{"compound": "iron cobalt gallium germanide Fe4Co8Ga3Ge", "space_group": "R-3m, No. 166", "method": "DFT (r2SCAN)", "ρ [g/cc]": 8.87, "decomposition energy (negative if stable) [meV/atom]": -1, "cohesive energy Ec [eV/atom]": 4.55, "DOS at the Fermi level [per eV per atom]": 0.26}
{"compound": "LiNi3AlO5", "space_group": "C2/m", "method": "hybrid DFT (HSE06)", "atomic volume [A^3/atom]": 8.7}
{"compound": "potassium strontium bromide KSrBr3", "space_group": "R-3, No. 148", "method": "r²SCAN+rVV10", "ρ [g/cc]": 3.19, "decomposition energy (negative if stable) [meV/atom]": 47, "cohesive energy Ec [eV/atom]": 3.68}
{"compound": "zirconium cobalt indium antimonide Zr4Co2In4Sb", "space_group": "P2/m, No. 10", "method": "DFT (r2SCAN)", "largest site-resolved magnetic moment [Bohr magnetons]": 1.24, "volume magnetization μ0M [T]": 0.00, "abs((N_↑ − N_↓)/(N_↑ + N_↓)) at EF [%]": 0.00, "E(lowest non-FM order) − E(FM) [meV per magnetic atom]": -59}
{"compound": "Ag2B2TeSe3", "space_group": "C2, No. 5", "system": "(210) surface", "method": "DFT (r2SCAN)", "E_surf [J/m^2]": 0.27}
{"compound": "Hf4GaN2", "space_group": "P63/mmc", "method": "DFT (r2SCAN)", "total magnetic moment per atom [Bohr magnetons per atom]": 0.00}
{"compound": "Ti-Al compound Ti2Al", "space_group": "P63/mmc, No. 194", "method": "DFT (r2SCAN)", "shear modulus of elasticity [GPa]": 76, "elastic modulus (E) [GPa]": 188}
{"compound": "lithium titanium oxide Li4Ti9O20", "space_group": "I41/a, No. 88", "system": "double counting: following, bands: pbesol, kelvin: 600", "method": "PBEsol+DMFT at 600 K with no U on the anions", "spectral weight on magnetic ions normalised to the total at the poorer edge of the DMFT energy gap, assigned 0 if there is no gap or a broad band sets it [%]": 0.00}
{"compound": "Mg-Zr-Cu compound Mg3ZrCu8", "space_group": "P3m1, No. 156", "method": "the RPA on formation and cohesion (on r²SCAN's orbitals)", "RPA atomization energy per atom [eV/atom]": 3.15}
{"compound": "copper niobium fluoride CuNbF6", "space_group": "R-3, No. 148", "system": "(11-20) surface", "method": "r²SCAN+rVV10", "E_surf [J/m^2]": 0.33}
{"compound": "Ti-Zn-Ga compound Ti3Zn2Ga", "space_group": "Cmmm, No. 65", "method": "PBEsol+DMFT at 600 K with a fixed double counting", "spectral weight on magnetic ions normalised to the total at the poorer edge of the DMFT energy gap, assigned 0 if there is no gap or a broad band sets it [%]": 0.00}
{"compound": "scandium cobalt phosphide Sc2CoP", "space_group": "Amm2, No. 38", "method": "DFT (r2SCAN)", "atomic volume [A^3/atom]": 16.7}